OFR2 run on Cs3RbAu2AsP (No. 6) finished: ΔE_f = -0.53 eV/atom